Simulation summary

We ran r2SCAN+rVV10 on non-crystalline Ga₀.₂₉In₀.₂₉Sn₀.₂₉Zn₀.₁₃O₁.₅₈ (remark: a learned potential made the glass) and found that its dens. is 6.296 g cm⁻³, its Young's modulus is 115 GPa, its cation coordination number (mean) is 5.30, its mean bond length is 2.043 Å and its energy of formation from the elements is -1.82 eV atom⁻¹.

When non-crystalline Sb₀.₄₆Se₀.₅₄ is calculated with r2SCAN+rVV10 (remark: a learned potential made the glass), the dens. is 5.335 g cm⁻³, the Young's modulus is 19.2 GPa, the mean coordination number (MCN) is 2.58 and the energy of formation from the elements is -0.153 eV atom⁻¹.

When a-Cu₀.₆₄La₀.₂₅Ni₀.₁₁ is calculated with DFT-r2SCAN (remark: a learned potential made the glass), the dens. is 7.644 g cm⁻³, the mean bond length is 2.862 Å and the energy of formation from the elements is -0.102 eV atom⁻¹.

We ran DFT-r2SCAN on a-Ti₀.₅₆Ni₀.₃₂Fe₀.₁₂ (remark: a learned potential made the glass) and found that its dens. is 6.182 g cm⁻³, its mean coordination number (MCN) is 12.4, its mean bond length is 2.722 Å and its energy of formation from the elements is -0.174 eV atom⁻¹.

We ran a learned potential on amorphous Ge15S85 and found that its dens. is 2.222 g cm⁻³, its number density is 35.09 atoms/nm³ and its average CN is 2.302.

We ran a learned potential on amorphous Al40.5La36Si16.5Ta7 oxide and found that its dens. is 4.671 g cm⁻³, its number density is 71.30 atoms/nm³ and its mean coordination number (CN) of cations is 5.412.

When non-crystalline Ga–As–S (10 at.% Ga, 40 at.% As and 50 at.% S) is calculated with a learned potential, the dens. is 3.394 g cm⁻³, the number density is 38.58 atoms/nm³ and the average CN is 2.646.

When non-crystalline Zn₀.₈Ga₀.₂O₁.₁ is calculated with r2SCAN+rVV10 (remark: a learned potential made the glass), the dens. is 5.373 g cm⁻³, the Young's modulus is 88.3 GPa, the cation coordination number (mean) is 4.10, the mean bond length is 1.953 Å and the energy of formation from the elements is -1.64 eV atom⁻¹.

When non-crystalline Si₀.₆₇B₀.₁₉Al₀.₁₄O₁.₈₃₅ is calculated with r2SCAN+rVV10 (remark: a learned potential made the glass), the dens. is 2.163 g cm⁻³, the Young's modulus is 58.2 GPa, the cation coordination number (mean) is 3.80, the mean bond length is 1.599 Å and the energy of formation from the elements is -2.90 eV atom⁻¹.

We ran a learned potential on non-crystalline Ge₀.₂₅As₀.₂S₀.₅₅ and found that its dens. is 3.035 g cm⁻³, its number density is 36.00 atoms/nm³ and its average CN is 2.693.

We ran r2SCAN+rVV10 on non-crystalline Hf₀.₈₂Zr₀.₁₈Ox (remark: a learned potential made the glass) and found that its dens. is 8.802 g cm⁻³, its Young's modulus is 152 GPa, its cation coordination number (mean) is 6.52, its mean bond length is 2.111 Å and its energy of formation from the elements is -3.71 eV atom⁻¹.

When a-Fe₀.₈Zr₀.₀₅B₀.₁₅ is calculated with DFT-r2SCAN (remark: a learned potential made the glass), the dens. is 7.368 g cm⁻³, the mean coordination number (MCN) is 12.2, the mean bond length is 2.529 Å and the energy of formation from the elements is 0.0346 eV atom⁻¹.

When non-crystalline Si₀.₇₂B₀.₂₂Mg₀.₀₆O₁.₈₃ is calculated with r2SCAN+rVV10 (remark: a learned potential made the glass), the dens. is 2.172 g cm⁻³, the Young's modulus is 55.8 GPa, the cation coordination number (mean) is 3.81, the mean bond length is 1.601 Å and the energy of formation from the elements is -2.87 eV atom⁻¹.

We ran r2SCAN+rVV10 on non-crystalline Si₀.₆₂B₀.₂₃Al₀.₁₅O₁.₈₁ (remark: a learned potential made the glass) and found that its dens. is 2.208 g cm⁻³, its Young's modulus is 58.9 GPa, its cation coordination number (mean) is 3.77, its mean bond length is 1.590 Å and its energy of formation from the elements is -2.89 eV atom⁻¹.

When non-crystalline As₀.₀₇Sb₀.₃₃Se₀.₆ is calculated with r2SCAN+rVV10 (remark: a learned potential made the glass), the dens. is 5.066 g cm⁻³, the Young's modulus is 19.0 GPa, the mean coordination number (MCN) is 2.55, the mean bond length is 2.609 Å and the energy of formation from the elements is -0.159 eV atom⁻¹.

We ran r2SCAN+rVV10 on amorphous Ge30Se50Te20 (remark: a learned potential made the glass) and found that its dens. is 4.541 g cm⁻³, its Young's modulus is 17.4 GPa, its mean coordination number (MCN) is 2.61 and its energy of formation from the elements is -0.131 eV atom⁻¹.